formula; system; functional; remark; result
thermal ALD of Mo on Mo(110) from Mo((CH3)3CN)2(N(CH3)2)2, then O3, then H2; doses: 10 Pa for 2 s then 100 Pa for 10 s then 100 Pa for 10 s, with 5 s purges; a mean-field microkinetic model on optB88-vdW//rev-vdW-DF2 (worse than guessing on published processes); "this model missed its lab check; the model has no sink for the precursor's carbon, so any that stays limits growth; saturation is unsure, as dense layers rebuild the surface; no growth of Mo, with solid MoO2 favoured; that may be false, as this functional puts deposition too far uphill"; "net number of Mo atoms deposited per unit area per cycle at 100 °C 0.00 atoms/nm²; net number of Mo atoms deposited per unit area per cycle at 200 °C 0.00 atoms/nm²; net number of Mo atoms deposited per unit area per cycle at 300 °C 0.00 atoms/nm²"
thermal ALD of MoSi2 on Si-terminated hexagonal MoSi2(10-11) from MoO2Cl2, then SiHCl3, then H2; doses: 10 Pa for 2 s then 100 Pa for 10 s then 100 Pa for 10 s, with 5 s purges; a mean-field microkinetic model on RPBE//rev-vdW-DF2 (worse than guessing on published processes); "this model missed its lab check; some by-products' volatility is assumed; saturation is unsure, as dense layers rebuild the surface; no growth of MoSi2, with solid SiO2 favoured; that may be false, as this functional puts deposition too far uphill"; "net number of Mo atoms deposited per unit area per cycle at 400 °C 0.00 atoms/nm²; net number of Si atoms deposited per unit area per cycle at 400 °C 0.00 atoms/nm²"
thermal ALD cycle Mo(CO)6 → purge → SiCl4 → purge → H2 → purge for Mo3Si on the Si-terminated (110) surface of Mo3Si; doses: 10 Pa for 2 s then 100 Pa for 10 s then 100 Pa for 10 s, with 5 s purges; a mean-field microkinetic model on optB88-vdW//rev-vdW-DF2 (worse than guessing on published processes); "this model missed its lab check; growth from the precursor alone may be false; the model has no sink for the precursor's carbon, so any that stays limits growth; no growth of Mo3Si; that may be false, as this functional puts deposition too far uphill; not yet steady"; "net number of Mo atoms deposited per unit area per cycle at 100 °C 0.00 atoms/nm²; net number of Si atoms deposited per unit area per cycle at 100 °C 0.045 atoms/nm²"